DFT results

KNaTiF6 (P312), neutral K interstitial, 27-atom cell, from the pure elements | DFT-LDA (remark: doubtful: it includes the strain energy of another functional's geometry) | energy of formation -1.58 eV
GaAl2AsSb2 (Cm), neutral Al vacancy (next to 1 As and 3 Sb), 36-atom cell, from the pure elements | r²SCAN | energy of formation 3.14 eV
CrMnCoSi (F-43m), neutral Cr-on-Co antisite, 32-atom cell, from the pure elements | r²SCAN+rVV10 (remark: doubtful: the run may have ended in a false, metastable or unconverged electronic or spin state) | energy of formation 0.20 eV
Cd3ZnS2Te2 (Pm), V_Zn⁰, 32 atoms per supercell, pure elements as reference | optPBE-vdW (remark: doubtful: it includes the strain energy of another functional's geometry) | energy of formation 2.38 eV
HfMoO4 (I41/amd), neutral Mo-on-Hf antisite, 24-atom cell, from the pure elements | HSE | energy of formation 5.10 eV
Ba2ScRuO6 (Fm-3m), Ba_i⁰, 30 atoms per supercell, pure elements as reference | GGA-PBEsol (remark: not the ground state) | energy of formation 7.25 eV
Ti2S3 (titanium(III) sulfide) (P-31c), Ti_i⁰, Ti-rich environment, 40 atoms per supercell | AM05 (remark: doubtful: it includes the strain energy of another functional's geometry) | energy of formation -1.63 eV
Ta2Sn2S7Se (P3m1), S_Sn⁰ (site 2 of 2), 48 atoms per supercell, pure elements as reference | r²SCAN+D3(BJ) | energy of formation 3.04 eV